Fe4 Hf5 Nb1 (P4/mmm, No. 123); PET-OMat-S (machine-learned potential); isotropic shear modulus μ (Hill approximation) 70.25 GPa; modulus of elasticity (Hill average) 183.4 GPa; c11 286.8 GPa; c12 99.09 GPa; c13 97.72 GPa; c33 252.1 GPa
Cd4 S1 Se1 Te3 Zn1 (Cm, No. 8); Stillinger-Weber (force field); isotropic shear modulus μ (Hill approximation) 24.32 GPa; modulus of elasticity (Hill average) 62.94 GPa; maximum zone-centre vibrational frequency of the computational cell 391.2 cm^-1; E_mix (ref. ZnCd₄Se₂Te₃ and ZnCd₄S₂Te₃, both Cm) 1.558 meV atom⁻¹; Poisson's ratio (Voigt–Reuss–Hill average) 0.294; isotropic aggregate VP 3.827 km s⁻¹
Ba2LaTaO6 (C2/m); DFT-PBEsol; isotropic shear modulus μ (Hill approximation) 44.53 GPa; modulus of elasticity (Hill average) 120.1 GPa; Poisson's ratio (Voigt–Reuss–Hill average) 0.348; isotropic aggregate VP 5.142 km s⁻¹; transverse wave speed cT in a polycrystalline solid 2.481 km s⁻¹; θD from elastic constants 330.5 K
Ba2 Se3 Sr2 Te1 (I4/mmm, No. 139); PET-OMAD-S (machine-learned potential); isotropic shear modulus μ (Hill approximation) 21.79 GPa; modulus of elasticity (Hill average) 55.14 GPa; c11 90.19 GPa; c12 12.50 GPa; c13 13.00 GPa; c33 94.83 GPa